{"compound": "LiVH2 (lithium vanadium hydride)", "space_group": "P4/mmm", "method": "r²SCAN", "volume [Å³ per atom]": 9.2}
{"compound": "AlNb3O6 (aluminum niobium oxide)", "space_group": "C2/m", "method": "r²SCAN", "volume [Å³ per atom]": 11.0}
{"compound": "K3AgS2 (potassium silver sulfide)", "space_group": "Ibam", "method": "r²SCAN", "volume [Å³ per atom]": 31.7}
{"compound": "NH3Br", "space_group": "Cm", "method": "r2SCAN+D4", "volume [Å³ per atom]": 17.4}